Simulation summary

According to DFT-PBE, Sr$_{2}$SbVO$_{6}$ [Pm] has a crystallographic density D$_{x}$ of 4.574 g/cm³, a mean nearest-neighbour (NN) spacing of 2.012 Å, a lattice parameter a of 3.749 Å, a cell parameter along the b axis of 6.233 Å, a c-axis lattice parameter of 7.147 Å and a cell angle beta (conventional cell) of 105.2 °. According to DFT (LDA), TiHg$_{4}$GeSe$_{8}$ [C2] has an average volume per atom of 25.4 Å3/atom. At the DFT-PBE level, a (100)-oriented surface of scandium tantalate [Cmmm] (13.4 Å film) shows a calculated band-gap energy of 0.97 eV. At the DFT-PBEsol level, a (001)-oriented surface of Ru-Co compound RuCo$_{6}$ [C2/m] (11.0 Å film) shows an E$_{surf}$ of 3.17 J m⁻².